According to optB88-vdW on rev-vdW-DF2 geometries, an ordered monolayer of the thiol C10H5F17S (R-SH → RS* + ½ H2, R = 1H,1H,2H,2H-perfluorodecyl) on bare Re(0001) surface (remark: this kind of calculation missed its lab check) has a molecular areal density of lowest energy per molecule (candidates 2.54, 3.05 and 3.81) of 3.05 molecules/nm².
According to r2SCAN+rVV10 on rev-vdW-DF2 geometries, an ordered monolayer of the phosphonic acid C18H39O3P (R-PO(OH)2 → RPO3* + H2, R = octadecyl) on bare Ag(111) surface (remark: this kind of calculation missed its lab check) has a molecular areal density of lowest energy per molecule (candidates 3.47, 3.97 and 4.63) of 3.47 molecules/nm².